Computed values

compound, symmetry, system, functional, remark, work function Φ [eV], expt.
Mo, Im-3m, "(901)-oriented surface, stepped surface with (100) terraces, unreconstructed", r2SCAN+rVV10 on rescaled PBEsol geometries, not checked against measurements, 3.92, Mo (Im-3m): work function = 4.53 eV (one particular crystal face)
NiSi, Pnma, "(101) surface, outer planes as cut: Si/Si/Si/Ni at depths of 0.0/0.7/1.4/1.5 Å, axes: 5.2 × 3.4 × 5.6 Å", r2SCAN+rVV10//rev-vdW-DF2, not checked against measurements, 5.07, NiSi (Pnma): work function = 4.82 eV
Rh2Si, Pnma, "(102)-oriented surface, outer planes as cut: Rh/Rh/Rh/Si at depths of 0.0/0.4/0.9/1.1 Å, axes: 5.5 × 3.9 × 7.4 Å", RPBE//rev-vdW-DF2, not checked against measurements, 4.50, -
PtSi, Pnma, "(201)-oriented surface, outer planes as cut: Pt/Si/Pt/Pt at depths of 0.0/0.2/0.3/1.3 Å, axes: 5.7 × 3.6 × 6.0 Å", optB88-vdW//rev-vdW-DF2, not checked against measurements, 5.34, PtSi (Pnma): work function = 4.97 eV
bare Ag(111), -, -, r2SCAN+rVV10, -, 4.51, -
RhSi, Pnma, "(201) surface, outer planes as cut: Si/Rh/RhSi/RhSi at depths of 0.0/0.3/0.6/1.6 Å, axes: 5.6 × 3.1 × 6.4 Å", RPBE//rev-vdW-DF2, not checked against measurements, 4.52, -
Bi-doped Ir(111) with 0.25 ML Bi substituted in the surface layer, -, -, DFT-PBEsol, the added element's arrangement is assumed, 4.18, -
Si2W, -, "(4 3 -3) surface plane, C11b structure, unreconstructed, vicinal to (110)", RPBE on rescaled PBEsol geometries, not checked against measurements, 4.16, -
AlCu, C2/m, "(111)-oriented surface, outer planes as cut: AlCu/Cu/Al2/Cu2 at depths of 0.0/0.3/1.1/1.4 Å, axes: 12.1 × 4.1 × 6.9 Å", RPBE//rev-vdW-DF2, not checked against measurements, 4.34, -
CoSi2, -, "(223)-oriented surface, CaF₂ structure, non-reconstructed, cut off-axis from (111), complete Si–Co–Si sandwich atop each terrace, step-edge termination with the next-to-lowest PBEsol energy midway between the Si-rich and Co-rich limits, fewest neighbors on Si (5), no excess of either element", LDA on rescaled PBEsol geometries, not checked against measurements, 5.11, -
Au(111) under 3% of biaxial compression, -, -, DFT-PBEsol, -, 5.27, -
Ru, P63/mmc, "(20-21)-oriented surface, miscut from (10-11), no reconstruction, short first interlayer spacing on the terrace, lowest-energy step-edge termination (PBEsol), minimum coordination number 8 at Ru", LDA on rescaled PBEsol geometries, not checked against measurements, 5.20, "Ru (hexagonal close packed, P63/mmc): work function = 4.71 eV"
AlNi, Pm-3m, "Al-terminated (100) surface, unreconstructed surface", DFT-PBEsol, not checked against measurements, 4.04, -
pseudomorphic 2 ML Pd/W(110), -, -, RPBE, the added element's arrangement is assumed, 5.05, -
Si2V, P6222, "(10-12)-oriented surface, outer planes as cut: Si/VSi/V/VSi at depths of 0.0/0.4/0.8/1.2 Å", rev-vdW-DF2, not checked against measurements, 4.51, Si2V (P6222): work function = 3.2 eV (298 K)
AlMo3, Pm-3n, "(100)-oriented surface, outer planes as cut: Mo/AlMo2/Mo/AlMo2 at depths of 0.0/1.2/2.5/3.7 Å", r2SCAN+rVV10//rev-vdW-DF2, not checked against measurements, 4.20, -
CTi, Fm-3m, "(110)-oriented surface, 4.33 × 6.12 Å² cell, 15.3 Å slab cleaved along a stepped path", DFT-r2SCAN, -, 4.18, work function = 3.7 eV ((110) face)
AlRu, Pm-3m, "(5 5 -1) surface plane, vicinal of (110), no reconstruction, 2nd-lowest-energy step termination at mid-range μ in PBEsol, lowest CN = 7 (Ru), Al step excess of −0.5 atoms per period over bulk and terrace contributions", RPBE on rescaled PBEsol geometries, not checked against measurements, 4.58, -
Al3Sc, -, "(223)-oriented surface, L12 structure, unreconstructed, vicinal to (111), lowest-energy edge termination in PBEsol at midway chemical potentials, whose least coordinated atom is Sc with 7 neighbours, with 0.33 more Sc atoms per period than the crystal and its terraces would have", LDA on rescaled PBEsol geometries, not checked against measurements, 4.22, -
Rh, Fm-3m, "(243)-oriented surface, stepped surface with (111) terraces, unreconstructed", r2SCAN+rVV10 on rescaled PBEsol geometries, "not checked against measurements; run without spin, though a magnetic state lies lower", 4.86, Rh (Fm-3m): work function = 5.05 eV
Nb, Im-3m, "(100)-oriented surface, 16.5 Å thick slab, relaxed (1×1) surface, cleaved between atomic layers 1.65 Å apart", DFT-r2SCAN, -, 3.49, "work function = 3.95 eV (bcc, single crystal, (100) face, thermionic emission)"
AlIr, Pm-3m, "(111)-oriented surface, outer planes as cut: Ir/Al/Ir/Al at depths of 0.0/0.9/1.7/2.6 Å", r2SCAN+rVV10//rev-vdW-DF2, not checked against measurements, 4.92, -
Al3Ni2, P-3m1, "(11-21)-oriented surface, outer planes as cut: Ni/Al/Al/Ni at depths of 0.0/0.4/0.9/1.3 Å, axes: 4.0 × 4.0 × 4.9 Å", rev-vdW-DF2, not checked against measurements, 4.39, -
ScSi, Cmcm, "(201)-oriented surface, axes: 4.0 × 9.9 × 3.7 Å", rev-vdW-DF2, not checked against measurements, 3.85, -